Computed values

Sc1.958Al0.042O3 (space group Ia-3), random alloy by r²SCAN => mixing energy 6.3 meV atom⁻¹, Ω (regular solution model) 0.768 eV per shared site, crystallographic density D_x 3.85 g/cm^3, relative excess volume V^E/V_Vegard 0.0 %
CuB0.625Ga0.375S2 (space group I-42d), random substitutional alloy by r²SCAN => mixing energy 32.4 meV atom⁻¹, Ω (regular solution model) 0.553 eV per shared site, crystallographic density D_x 4.25 g/cm^3, relative excess volume V^E/V_Vegard 0.1 %
CuB0.75In0.25Se2 (space group I-42d), random substitutional alloy by r²SCAN => mixing energy 48.3 meV atom⁻¹, Ω (regular solution model) 1.031 eV per shared site, crystallographic density D_x 5.74 g/cm^3, relative excess volume V^E/V_Vegard 0.2 %
Ga0.067B0.933P (space group P63mc), random substitutional alloy by r²SCAN => mixing energy 58.9 meV atom⁻¹, Ω (regular solution model) 1.893 eV per shared site, crystallographic density D_x 3.12 g/cm^3, relative excess volume V^E/V_Vegard 0.1 %
Ti0.267Sc0.733N (space group Fm-3m), random substitutional alloy by r²SCAN (remark: Its Ti was calculated without spin, though such an ion may have a moment. In our three tests the state with spin was the lower, so these values may be a wrong state's) => mixing energy 3.6 meV atom⁻¹, Ω (regular solution model) 0.037 eV per shared site, crystallographic density D_x 4.60 g/cm^3, relative excess volume V^E/V_Vegard -0.7 %
Mg0.636Pb0.364S (space group Fm-3m), random substitutional alloy by r2SCAN+rVV10 => mixing energy 90.0 meV atom⁻¹, Ω (regular solution model) 0.778 eV per shared site, crystallographic density D_x 4.88 g/cm^3, relative excess volume V^E/V_Vegard 2.6 %
MnMg0.75Al0.25Ge (space group P4/nmm), random substitutional alloy by r²SCAN => mixing energy 25.2 meV atom⁻¹, Ω (regular solution model) 0.402 eV per shared site, net spin magnetic moment per atom 0.00 μ_B/atom, crystallographic density D_x 4.94 g/cm^3, relative excess volume V^E/V_Vegard 1.5 %
La0.5Sc0.5VO4 (space group I41/amd), random alloy by r²SCAN => mixing energy 38.2 meV atom⁻¹, Ω (regular solution model) 0.918 eV per shared site, crystallographic density D_x 4.25 g/cm^3, relative excess volume V^E/V_Vegard 0.7 %